Calculated properties

Q: What does DFT (PBEsol) give for the (110) face of Au4 Sc5 Zr1 (P4/mmm) (7.0-Å-thick slab)?
A: The surface energy is 1.3 J/m².

Q: What does hybrid DFT (HSE06) give for a neutral N interstitial in Ti2V2C3N (R-3m) (32-atom cell)?
A: The density of states within about 0.4 eV of the Fermi level is 0.274 states/eV per atom.

Q: What does GFN1-xTB (tight binding) give for Ge2Si7C (Cm)?
A: The volume is 20 Å³ per atom.

Task: estimate the DFT (r2SCAN) result for the (100) face of Mn1 Sn1 Te4 Tl2 (I-42m) (8.4-Å-thick slab) (remark: not the ground state).
Answer: surface energy 0.2 J/m²

Task: estimate the hybrid DFT (HSE06) result for the (110) face of Ag1 Ga2 Sc8 (C2/m) (4.4-Å-thick slab) (remark: doubtful: it includes the strain energy of another functional's geometry).
Answer: surface energy 1.1 J/m²

Task: estimate the DFT (r2SCAN) result for the (110) surface of InAlS2 (C2/m) (5.1 Å film) (remark: doubtful: it includes the strain energy of another functional's geometry).
Answer: surface energy 0.2 J/m²

Q: What does DFT (PBEsol) give for a neutral F vacancy (site 1 of 3) in Mg2AgF5 (Cmcm) (48-atom cell, from the pure elements)?
A: The formation energy is 5.2 eV.

Q: What does PET-MAD-S 1.6 (machine-learned potential) give for Ag2 S3 Sb1 (Imm2)?
A: The shear modulus (Hill average) is 13.57 GPa, the Young's modulus (Hill average) is 36.96 GPa, the Poisson's ratio (Hill average) is 0.362, the longitudinal speed of sound in a polycrystal is 3.537 km/s, the transverse speed of sound in a polycrystal is 1.647 km/s and the elastic Debye temperature is 191.4 K.

Task: estimate the DFT (PBEsol) result for Cu2 Pd1 Ti2 Zn2 (R-3m).
Answer: volume 14 Å³ per atom

Q: What does DFT (PBEsol) give for V_Sc× in Ge1 N1 Sc2 (R-3m) (periodic cell with 28 atoms)?
A: The density of states within about 0.4 eV of the Fermi level is 0.332 states/eV per atom.

Task: estimate the r2SCAN+SOC result for the (001) face of Ir8 W1 (I4/mmm) (3.8-Å-thick slab).
Answer: work function 5.5 eV

Task: estimate the r2SCAN+D3(BJ) result for Pt_Ir in Ir1 O4 Rb3 (I4/mmm) (substituted fraction x = 1/4).
Answer: largest spin moment on one atom 0.975 μB

Task: estimate the DFT (LDA) result for Cd2 S2 Te3 Zn3 (Cm).
Answer: calculated gap between filled and empty levels 0.000 eV

Task: estimate the DFT (PBEsol) result for In2TaNbO8 (P2).
Answer: hole mass (harmonic mean over directions) 1.978 m_e, shear modulus (Hill average) 68.29 GPa, Young's modulus (Hill average) 181.6 GPa, highest zone-centre vibration of the computed cell 798.6 cm⁻¹, energy of mixing from InTaO4 and InNbO4 in the P2/c structure -0.050 meV/atom and Poisson's ratio (Hill average) 0.330

Task: estimate the hybrid DFT (HSE06) result for the (010) face of Ge2 Ni1 Pd1 (P21/m) (5.3-Å-thick slab).
Answer: calculated band gap 0.0 eV

Task: estimate the DFT (PBEsol) result for Au2 Ba1 Ga1 Si1 (P4/nmm).
Answer: bulk modulus 86 GPa